First-principles data

Crystal & Space group & System & Method & Result \\
\hline
BiLaS$_{3}$ & P2$_{1}$/m, monoclinic & temperature: 300 & Boltzmann equation in PET-MAD, on a structure that the potential relaxed and DFT didn't & relative coherence contribution to the lattice thermal conductivity at 300 K (BTE, machine-learned potential) 23 %; relative contribution of four-phonon processes to the scattering of heat-carrying modes at 300 K, from the Boltzmann transport equation with a machine-learned potential 8 %; cutoff MFP giving half of the total lattice thermal conductivity at 300 K by the BTE with a machine-learned force field 12.0 nm \\
MnCs$_{2}$GeCl$_{6}$ & Amm2, orthorhombic & - & HSE06+D3 & computed bandgap 2.81 eV \\
Cd$_{2}$Pd$_{2}$Ra & I4/mmm, tetragonal & - & linear response in PBEsol & dimensionless e-ph coupling constant 0.20 \\
Na2VO(P2O7) & P4bm & - & r²SCAN+U & maximum local magnetic moment 0.71 Bohr magnetons; volume magnetization μ$_{0M}$ 0.00 T; energy gain of the FM state over the most stable alternative spin configuration -1 meV per magnetic atom \\
BaPdBi2 & Cmcm & - & r²SCAN & density 8.82 g/cc; signed distance to the hull of all other phases (positive above) -17 meV per atom; E$_{coh}$ 3.43 eV atom⁻¹; DOS at E$_{F}$ 0.32 per eV per atom \\
LaK$_{2}$ClF$_{4}$ & P4/mmm, tetragonal & - & r²SCAN+rVV10, quasi-harmonic to first order & direction-averaged linear expansion coefficient α$_{L}$(300 K) computed with the r2SCAN functional 26.0 ppm/°C; average Grüneisen parameter at 300 K (r2SCAN) 1.44 \\
MoTi$_{4}$Sb & Cmmm, orthorhombic & - & r²SCAN & magnetic moment per atom 0.00 Bohr magnetons per atom \\
CdNa$_{2}$Se$_{2}$ & P-4m2, tetragonal & - & r²SCAN+rVV10 & magnetic moment per atom 0.00 Bohr magnetons per atom \\